Computed values

Q: What does PET-OMAD-S (machine-learned potential) give for CuSiP2 [#122] (under uniaxial strain of -3.6% in the [100] direction)?
A: The V/N is 17 Å3/atom.

Q: What does rev-vdW-DF2 give for anorpiment (As2S3) (at p = 0.5 GPa)?
A: The electron effective mass m* is 0.58 m_e.

Task: estimate the rVV10 result for C5H8Cl8V2O5 [#14].
Answer: V/N 15 Å3/atom

Task: estimate the PBEsol result for Rh7Ag [#225].
Answer: near-Fermi-level density of states (DOS, window half-width ≈ 0.2 eV) 1.568 states/eV per atom, G_VRH 130.7 GPa, Hill-averaged Young's modulus 336.8 GPa, stiffness matrix element C11 385.1 GPa, stiffness matrix element C12 206.4 GPa and stiffness matrix element C44 168.5 GPa